First-principles data

According to HSE06, Tl3TiCl6 (space group P21/c, No. 14) has a largest absolute integrated magnetization in any Ti atomic sphere of 0.82 Bohr magnetons.